First-principles data

crystal & symmetry & system & method & remark & result \\
\hline
V3MoO6 & R3 & - & PET-OMat-S (machine-learned potential) & doubtful: it relaxed to a cell whose proportions differ from the given one's by over 8% & volume 11.2 Å³/atom \\
monoclinic bismuth antimonate (BiSbO4) & P21/c & ε_biax = -3% in the (001) plane & HSE06@PBE & - & calculated band gap 2.78 eV \\
trigonal B2AsSb & P3m1 & - & PET-MAD-S 1.6 (machine-learned potential) & - & volume 15.9 Å³/atom \\
InGa2AlAs4 & Cm & +1.5% uniaxial strain along [001], other dimensions held & TASK & - & hole mass (harmonic mean over directions) 0.190 m_e \\